HSE06 on r2SCAN+rVV10 geometries gives a free-standing (010) film of 6 cation layers cut from polar orthorhombic (Pmn21) HfO2 (indexed on a 3.4 × 5.1 × 3.8 Å cell, bare) (remark: not checked against measurements; the k-mesh can miss a band edge) an electron affinity (from the bulk band edge, mean of both faces) of 3.30 eV.
HSE06 on r2SCAN+rVV10 geometries gives an unsupported 6-cation-layer (001) slab cleaved from ferroelectric o-ZrO2 (Pca21) (polarization along c, 1 NH2⁻ adsorbed on the positive surface and 1 H⁺ on the negative surface per 27 Å² cell) (remark: not checked against measurements; sensitive to the arrangement of H; the k-mesh can miss a band edge) an electron affinity (from the bulk band edge, polarization's positive face) of 0.67 eV and an electron affinity (from the bulk band edge, polarization's negative face) of 2.01 eV.
r2SCAN+rVV10 gives an isolated slab with 8 metal-atom layers built from bulk P21/c Hf0.5Zr0.5O2 in the (-101) orientation (hafnium and zirconium occupying alternate planes, 3 HCl added to each face of the 35 Å² cell) (remark: not checked against measurements; sensitive to the arrangement of H; the k-mesh can miss a band edge) an electron affinity (from the bulk band edge, mean of both faces) of 4.17 eV.